Simulation summary

Compound	Symmetry	Case	Theory	Result	observed
(11-20) rhombohedral InKS2 surface	R-3m	5.9 Å thick	r2SCAN	calculated smallest direct gap 2.190 eV	-
6H-ZnS	P63mc	(10-10) surface, 4.4 Å film	LDA	electron affinity (EA) 4.57 eV	ZnS (phase not stated): electron affinity 3.9 eV (300 K)